We ran SevenNet-0 (machine-learned potential) on Ge4Bi2TaNbO12 (space group P1) (remark: doubtful: it includes the strain energy of another functional's geometry) and found that its enthalpy of mixing ΔH_mix from the R3 end members Ge2BiNbO6 and Ge2BiTaO6 is 1.155 meV/atom.